First-principles data

When a random alloy of Pb0.5Ir0.5O2 (P42/mnm) is calculated with r2SCAN, the average Pb–O nearest-neighbor distance is 2.18 Å and the average Ir–O nearest-neighbor distance is 2.00 Å.
We ran r2SCAN+rVV10 on a random solid solution of Zn₀.₁₃₃Pb₀.₈₆₇Te (Fm3̄m, cubic) and found that its average Pb–Te nearest-neighbor distance is 3.25 Å and its average Zn–Te nearest-neighbor distance is 3.13 Å.